{"formula": "magnesium cadmium telluride MgCdTe2", "sg": "#115", "case": "boron interstitial (B(i))", "xc": "r2SCAN+rVV10", "B binding energy (one added atom) [eV]": -4.43, "lattice volume expansion due to a single boron interstitial [Å^3]": 20.1, "change in total magnetization of the cell upon insertion of one B atom [Bohr magnetons]": 1}
{"formula": "MoNi2Rh intermetallic", "sg": "#25", "case": "boron interstitial (B(i))", "xc": "r²SCAN", "B binding energy (one added atom) [eV]": -0.50, "lattice volume expansion due to a single boron interstitial [Å^3]": 6.9, "change in total magnetization of the cell upon insertion of one B atom [Bohr magnetons]": 0.00}
{"formula": "lanthanum nickel oxide La18Ni12O41", "sg": "#8", "case": "boron interstitial (B(i))", "xc": "r²SCAN", "remark": "may include the filling of a band", "B binding energy (one added atom) [eV]": 1.10}
{"formula": "rutile SnO2", "sg": "#136", "case": "boron interstitial (B(i))", "xc": "r²SCAN", "remark": "may include the filling of a band", "B binding energy (one added atom) [eV]": -2.06}
{"formula": "manganese iron silicide MnFe4Si3", "sg": "#38", "case": "boron interstitial (B(i))", "xc": "r²SCAN", "B binding energy (one added atom) [eV]": 0.60, "lattice volume expansion due to a single boron interstitial [Å^3]": 0.9, "change in total magnetization of the cell upon insertion of one B atom [Bohr magnetons]": -2.28}
{"formula": "aluminum hafnium nitride AlHf4N3", "sg": "#194", "case": "boron interstitial (B(i))", "xc": "r²SCAN", "B binding energy (one added atom) [eV]": -0.49, "lattice volume expansion due to a single boron interstitial [Å^3]": -2.4, "change in total magnetization of the cell upon insertion of one B atom [Bohr magnetons]": 0.00}
{"formula": "antifluorite Mg2Ge", "case": "boron interstitial (B(i))", "xc": "r²SCAN", "remark": "may include the filling of a band", "B binding energy (one added atom) [eV]": -3.60}
{"formula": "Mg2Ag5Sn", "sg": "Pbam", "case": "interstitial B", "xc": "r²SCAN", "B binding energy (one added atom) [eV]": -2.29, "lattice volume expansion due to a single boron interstitial [Å^3]": 13.0, "change in total magnetization of the cell upon insertion of one B atom [Bohr magnetons]": 0.00}
{"formula": "magnesium hafnium nitride MgHf3N", "sg": "#63", "case": "boron interstitial (B(i))", "xc": "r²SCAN", "B binding energy (one added atom) [eV]": -0.11, "lattice volume expansion due to a single boron interstitial [Å^3]": 7.2, "change in total magnetization of the cell upon insertion of one B atom [Bohr magnetons]": 0.00}
{"formula": "Ta3Ge", "sg": "P42/n", "case": "interstitial B", "xc": "r²SCAN", "B binding energy (one added atom) [eV]": -0.02, "lattice volume expansion due to a single boron interstitial [Å^3]": 7.3, "change in total magnetization of the cell upon insertion of one B atom [Bohr magnetons]": 0.00}
{"formula": "Ba2Pd9Sb3", "sg": "C2/c", "case": "interstitial B", "xc": "r²SCAN", "B binding energy (one added atom) [eV]": -0.37, "lattice volume expansion due to a single boron interstitial [Å^3]": 24.4, "change in total magnetization of the cell upon insertion of one B atom [Bohr magnetons]": 0.00}
{"formula": "YGe64", "sg": "P-43m", "case": "interstitial B", "xc": "r²SCAN", "remark": "with the framework broken", "B binding energy (one added atom) [eV]": -1.46}